1. HfVS2Te2 (P-3m1): r2SCAN+rVV10 electronic DOS in a window of about ±0.2 eV centered on the Fermi energy 0.629 states/eV per atom, near-E_F spin polarization 69.68 %, highest spin magnetic moment among all atomic sites 1.595 Bohr magnetons
2. Sn2Ge3SeTe4 (Imm2): HSE06 calculated lowest direct band-gap energy E_dir 0.466 eV